DFT results

crystal  symmetry  system  theory  electron-phonon interaction constant lambda  electron mean free path at 300 K [nm]
ordered Ta₀.₅Nb₀.₅W  No. 12  on the lattice of TaW2Mo  r²SCAN  0.394  12.24
TaW₂Si₆  No. 21  -  r²SCAN  0.306  7.574
Ta₂NbSb  No. 40  -  r²SCAN  0.333  5.470
C15 CaAl₂  -  -  GGA-PBEsol  0.329  11.39
Ti₅Sn  No. 65  -  GGA-PBEsol  0.426  2.290
YTiB4  Pmmm  1 + 1 superlattice  r²SCAN  0.328  11.00